Calculated properties

formula & space group & system & theory & remark & result \\
\hline
Sn on Ga's site with added H near the interface of amorphous Al2O3 on β-Ga2O3(-201) & - & β-Ga$_{2}$O$_{3}$, d = 2.3 Å from interface 1 & hybrid DFT (HSE06) & one site in one model; its depth differs with its charge; not checked against measurements & binding energy (positive if bound) relative to interstitial H 4.3 Å into the β-Ga2O3 (Fermi level at the VBM of β-Ga2O3) -0.28 eV; binding energy (positive if bound) relative to interstitial H 4.3 Å into the β-Ga2O3 (Fermi level at mid-gap of β-Ga2O3) -0.28 eV; binding energy (positive if bound) relative to interstitial H 4.3 Å into the β-Ga2O3 (Fermi level at the CBM of β-Ga2O3) -0.28 eV \\
a 3-atom Nb cluster on bare InP(110) & - & lowest form found, including any reaction with the surface & r2SCAN+rVV10 & an atom lies within the surface; it reacts with the surface, and a lower structure may well be missing & r$_{min}$(Nb-Nb) within the cluster 2.79 Å; shortest adsorbate–P(surface) distance 2.37 Å; q$_{B}$(cluster) 3.29 e; total Hirshfeld spin moment of the cluster 0.5 Bohr magnetons; binding energy of the cluster to the surface, relative to the free cluster in the same frozen geometry (positive if bound) 14.39 eV \\
Mg migration in bulk Rh & - & - & RPBE & the same calculation in r2SCAN missed its lab check & migration barrier of the Mg_Rh–V_Rh complex 1.68 eV \\
HZO & P2$_{1}$, #4 & Gd$_{Hf}$, ordered phase of the alloy & hybrid DFT (HSE06) & - & minimum Gd–O interatomic distance in charge state +1 2.17 Å; Δr(Gd) from the lattice site, q = +1 0.11 Å; minimum Gd–O interatomic distance in charge state -1 2.18 Å; Δr(Gd) from the lattice site, q = -1 0.07 Å \\
sandwich of non-crystalline Al$_{2}$O$_{3}$ between molybdenum (110) slabs enriched in oxygen by 6.2 atoms per nm² & - & O atom (bonded to 3 Al at 1.73 to 1.90 Å; bonded to the added Al; 2.8 Å into the amorphous Al2O3 from the electrode's outer plane) at Al on Mo's site (1.0 Å outside the electrode's outer plane) in a stack & DFT (r2SCAN) & one small model of the interface; the stack has a lower, rebuilt form & topological (Bader) charge of O in the ground state -1.73 e; electron accumulation on the atom upon its core ionization, counted over bands within approx. 1 eV of the Fermi level -0.01 \\
P diffusion away from the bulk at the Si-terminated NbSi$_{2}$(10-12) surface & - & 1.0 P atoms/nm², from the lowest-energy site at a depth of 2.15–4.3 Å to the lowest-energy site within 2.15 Å below the surface & r2SCAN+rVV10 on rescaled rev-vdW-DF2 geometries & not checked against measurements; metastable, as a structure with a displaced host atom lies over 1 eV lower; the saddle leads to a state with a displaced host atom; not the effective barrier, as the route passes a lower minimum that would trap the atom & E$_{TS}$ − E$_{IS}$ without zero-point energy 0.14 eV \\
fluorinated bixbyite In2O3(111), with 10.1 F per nm² & - & recoil ejection of O from the surface, one trajectory with 8.522 eV imparted along the outward normal to O lying 2.36 Å below the uppermost atom and held to the surface by 4 O-In bonds, 1.78 nm² surface cell at 0 K & r2SCAN molecular dynamics & - & potential energy change at 5.37 fs 0.54 eV; potential energy change at 11.05 fs 1.79 eV; potential energy change at 16.34 fs 3.34 eV; potential energy change at 24.33 fs 5.25 eV; potential energy change at 35.29 fs 6.32 eV; potential energy change at 49.17 fs 6.89 eV \\
Al$_{8}$SbAs$_{7}$ & F-43m, #216 & Se$_{As}$, ordered alloy, 24g site, 4 Al neighbours at a mean 2.47 Å & r2SCAN with HSE06 band edges + a hydrogenic model with r2SCAN's band mass & this method missed its lab check & (+/0) thermodynamic transition level above the valence band edge 1.62 eV; (+/0) thermodynamic transition level below the conduction band edge 0.03 eV \\
O diffusion along the coincidence interface of Ru(0001) with Si-terminated 3C-SiC(111) & - & 4:3 surface unit cells, twist angle 30°, in-plane strain in SiC of 1.4% and 1.4% & DFT (PBEsol) & the same calculation in r2SCAN missed its lab check; an idealized interface & excess energy of O on a substitutional site over the most favorable O configuration there 0.63 eV; excess energy of O on an interstitial site over the most favorable O configuration there 0.00 eV \\
sinoite (disilicon dinitride oxide) & - & B$_{Si}$–O$_{N}$ complex, charge 0, C1 symmetry, local vibrational mode: the highest of 2, mainly a stretch of O-B & DFT (r2SCAN) & its lab check passed, but had no case like this; may lie within the host's longitudinal optical band & ν$_{harm}$ 1235 cm^-1; harmonic local-mode frequency with boron-10 substituted for the defect's boron-11 atom 1265 cm^-1 \\
thermal ALD of Co on Co(0001) from Co(tmeda)Cl$_{2}$, then HCOOH & - & doses: 10 Pa for 2 s then 100 Pa for 10 s, with 5 s purges, tmeda: tetramethylethylenediamine & a mean-field microkinetic model on optB88-vdW//rev-vdW-DF2 (worse than guessing on published processes) & this model missed its lab check; the model has no sink for the precursor's carbon, so any that stays limits growth & onset temperature of the ALD window in a scan from 50 to 400 °C 350 °C \\
4H-SiC & P63mc & Pd on Si's site, 4H polytype, charge -2, spin 1, on the hexagonal site of Si, about C3v symmetry, nucleus: C with 4 Si at 1.87 to 1.91 Å, 4.8 Å from the atom with the most spin, mean of 3 alike & PBEsol on HSE06 geometries & the ground state is unsure & A$_{iso}$(¹³C) 2.58 MHz; dipolar ¹³C hyperfine coupling constant T (A∥ = a$_{iso}$ + 2T) 0.66 MHz; Voronoi spin population of the atom 0.011 electrons \\
bimolecular gas-phase abstraction step Br + SiH$_{2}$I$_{2}$ → SiHI$_{2}$ + HBr & - & - & transition-state theory with Eckart tunneling on r2SCAN-D4//ωB97X-D3(BJ) & overstated, as the saddle lies below the reactants & log₁₀[k$_{∞}$(100 °C)/(cm³ molec⁻¹ s⁻¹)] -9.6; log₁₀[k$_{∞}$(200 °C)/(cm³ molec⁻¹ s⁻¹)] -9.5; log₁₀[k$_{∞}$(300 °C)/(cm³ molec⁻¹ s⁻¹)] -9.5; log₁₀[k$_{∞}$(400 °C)/(cm³ molec⁻¹ s⁻¹)] -9.4 \\
GaP (F-43m) with Be on 1.56% of the Ga sites (3.9×10²⁰ cm⁻³) & - & periodic array of neutral dopants, at the undoped r2SCAN lattice & DFT (r2SCAN) & the same calculation in HSE06 missed its lab check & rigid-band optical mass change on switching on spin-orbit coupling (undoped host at the same hole concentration) 7 % \\
a-HfSiO$_{4}$ & - & reaction Si-O + H2S → Si-SH + H-O of one molecule with one Si-O bond, single site picked for low TS energy, d(Si–O) = 1.63 Å, attacked Si coordination 4 O, leaving O coordination 1 Si + 1 Hf, ∠Si–O–Hf = 121° & r2SCAN+rVV10 & a learned potential made the glass; other bonds change too & change in zero-point energy on forming the prereaction complex from the gas-phase molecule and the empty glass 0.09 eV; ZPE correction to the reaction energy (from the gas-phase molecule and pristine glass) 0.13 eV \\
aqueous conversion of [Hf(C4H6NO4)(OH)3(H2O)2] (distorted octahedral, singlet, ligand bound by 1 carboxyl O, protonated at amine N) to [Hf(C4H6NO4)(OH)3(H2O)] (octahedral, singlet, ligand bound by 2 carboxyl O, protonated at amine N) & - & balanced by liquid water; ligand, in any protonation state: L-aspartate & PBE0-D3(BJ)/SMD//B3LYP-D4 with no outer waters & not checked against measurements & ΔG°(25 °C) 8.6 kJ/mol \\
amorphous Ga-Zn mixed oxide with a molar Ga-to-Zn ratio of 1:5 & - & nearest metal to an H on metal at an O vacancy holding two H (charge +2) & LAK ΔSCF on r2SCAN geometries & not checked against measurements; a learned potential made the glass; some sites include a lasting rearrangement of the glass & dispersion (1 s.d.) of gallium 2p core-level shifts among the 4 such sites occupied by gallium 0.14 eV \\
gaseous GeCl3(OSiH3) & - & name: trichloro(siloxy)germane & binary-encounter-Bethe (BEB) theory on Hartree-Fock orbitals with an ωB97M-V threshold & not checked against measurements & total electron-impact ionization cross section at 12 eV 0.0463 Å²; total electron-impact ionization cross section at 15 eV 1.24 Å² \\
amorphous Ga-Zn mixed oxide with a molar Ga-to-Zn ratio of 5:1 & - & O atom (bonded to 1 Ga and 2 Zn; 2.98 Å from the defect) at an O vacancy with one H 2.9 Å away (charge -1; as H on metal; the missing O was bonded to 3 Ga; the metals nearest to the vacant site are Ga at 1.6 Å, Ga at 1.6 Å, Ga at 2.1 Å, Ga at 3.4 Å and Ga at 3.4 Å) & DFT (r2SCAN) & such values missed their lab check; a learned potential made the glass; metals trap two of the electrons & ¹⁷O quadrupolar coupling constant C_Q 5.20 MHz; EFG tensor asymmetry 0.49 \\
O interstitial near the amorphous ZrO$_{2}$/amorphous Al$_{2}$O$_{3}$ interface & - & 5.1 Å from interface 2 in a-Al$_{2}$O$_{3}$, bonded to 2 O for q = +2 and to 3 Al for q = -2 & hybrid DFT (HSE06) & one site in one model; the defect moves or rebonds away from this site & total spin magnetization in charge state -2 0.00 Bohr magnetons; shortest bond distance from the O atom, to a neighbouring Al, charge state -2 1.789 Å; q$_{IAO}$(O), charge state -2 -0.89 e \\
C-type scandia & - & Ge–vacancy pair moving on the Sc sublattice, path: the lowest for long-range travel, charge -2 & DFT (r2SCAN) & a rival form or path lies close; not checked against measurements & pressure derivative of the migration barrier, dE_m/dP -2.4 Å3; biaxial strain sensitivity of the activation energy for migration, (001) plane, tension positive, signed minimum over orientations -115 meV/%; maximum ∂E$_{m}$/∂ε$_{biax}$ over orientations, (001) plane, tensile strain positive 148 meV/%; minimum strain derivative of the migration barrier over orientations, uniaxial stress along [110] (tensile strain positive) -107 meV/%; maximum strain derivative of the migration barrier over orientations, uniaxial stress along [110] (tensile strain positive) 98 meV/% \\
α-quartz silicon dioxide & - & F$_{O}$–Hf$_{Si}$ complex, μ$_{tot}$(q = +1) = 0 μB, μ$_{tot}$(q = 0) = 1 μB, q = +1 in a metastable atomic configuration & HISS & it has rearranged away from the named sites; one charge is never the lowest (negative U) & ΔQ (+1/0) 6.72 amu^½ Å; largest shift in atomic position between the relaxed +1 and 0 charge states 0.81 Å \\
Si–Si bond cleavage in the silicon cluster model SiH$_{2}$(OH)-SiH$_{3}$ by HF and H$_{3}$O⁺ in aqueous solution & - & associative route in 1 M pre-associated etchant with 3 extra explicit solvent waters & r2SCAN-D4/SMD//B3LYP-D4 & this method missed its lab check & overall free-energy barrier ΔG‡ (25 °C, largest climb from the reactants or any earlier minimum) 102.4 kJ/mol; per-bond log10 TST rate (rate in s⁻¹) for 1 M preassociated etchant at T = 25 °C -5.1 \\
H-terminated In$_{0.5}$Ga$_{0.5}$P(001)-(2×2) & - & band of the bend of PH bonded to Ga, In and P (the lower in wavenumber of 2 such; one mode per cell) at the reacting site before the step Zn(CH3)2(g) + H* → ZnCH3* + CH4(g) (at a surface P atom; with one H on each dimer), lateral cell size 1.3 nm² & r2SCAN+rVV10 & - & ν̃_harm 591 cm^-1; harmonic band position after H → D exchange 437 cm^-1 \\